crystal  symmetry  theory  electronic density of states near the Fermi level (within about 0.2 eV) [states/eV per atom]
trigonal ordered Sn₀.₁₂₅Si₀.₃₇₅Ge₀.₅  P3m1  GFN1-xTB (tight binding)  0.102
tetragonal C₂SiTa₂V  I4mm  GGA-PBE  0.390